First-principles data

compound	space group	functional	bulk modulus B [GPa]	expt.
IrRhNiAl3	P4mm	GGA-PBEsol	209	-
MoTaN$_{2}$	P6$_{3}$/mmc	GGA-PBEsol	367	-
Mg$_{3}$SrO$_{4}$	Pm$\bar{3}$m	PBE+D3(BJ)	128	-
rock-salt scandium bismuthide	-	GGA-PBEsol	65	-
rock-salt sodium fluoride	-	GGA-PBE	46	bulk modulus 48.3 GPa (adiabatic)
MoWSi$_{4}$	P4/mmm	PET-OMAD-S (machine-learned potential)	208	-